trigonal AgAuI₂ (P3m1, trigonal) was studied in PET-OMAD-S (machine-learned potential), where its bulk modulus equals 40 GPa. Within PET-OMat-S (machine-learned potential), Ba2LaCo3O7 (Pmmm) is found to have a bulk modulus of 106 GPa. Within SevenNet-l3i5 (machine-learned potential), cubic ordered NaIn₀.₅Al₀.₅ (F4̄3m, cubic) (in the Na₂InGa lattice) is found to have a bulk modulus of 28 GPa. tetragonal MnS₃Zn₂ (I4̄m2, tetragonal) was studied in MACE-MPA-0 (machine-learned potential), where its bulk modulus equals 65 GPa. orthorhombic ordered In₀.₅Ga₀.₅As₀.₅Sb₀.₅ (Pmm2, orthorhombic) was studied in RPBE, where its bulk modulus equals 42 GPa. Within PET-OMAD-S+D3(BJ) (machine-learned potential), As2SeTe2 (R-3m) is found to have a bulk modulus of 54 GPa. TiSiO4 (I41md) was studied in MACE-MPA-0 (machine-learned potential), where its bulk modulus equals 244 GPa. Within rigid-ion Morse (force field), cubic manganese orthosilicate (Fd3̄m, cubic) (remark: not the ground state) is found to have a bulk modulus of 151 GPa. Experimentally, Mn2SiO4 (olivine, Pnma) has a bulk modulus of 128.8 GPa (single crystal, 298 K, adiabatic, Hill average of single-crystal constants, resonance). Within PBEsol, Al3PAs2 (P3m1) (on the lattice of Ga3PAs2) is found to have a bulk modulus of 81 GPa. Within PET-MAD-S 1.6 (machine-learned potential), trigonal CGe₇ (P3m1, trigonal) is found to have a bulk modulus of 77 GPa. Tl4ClBr3 (Cmmm) was studied in PET-MAD-S 1.6 (machine-learned potential), where its bulk modulus equals 21 GPa. tetragonal ordered InP₀.₆As₀.₄ (I4̄m2, tetragonal) was studied in PET-OMAD-S+D3(BJ) (machine-learned potential), where its bulk modulus equals 65 GPa. Within Stillinger-Weber (force field), trigonal Cd₄Hg₂S₅Te (P3m1, trigonal) is found to have a bulk modulus of 60 GPa. Within PET-OMat-S (machine-learned potential), orthorhombic Ga₂InP₂Sb (Imm2, orthorhombic) is found to have a bulk modulus of 57 GPa. Within r2SCAN, Cu (Fm-3m) is found to have a bulk modulus of 162 GPa. In the lab, Cu (Fm-3m) shows a bulk modulus of 133 GPa (298 K). Within r²SCAN+rVV10, monoclinic MgO₄Sn₃ (Cm, monoclinic) is found to have a bulk modulus of 42 GPa.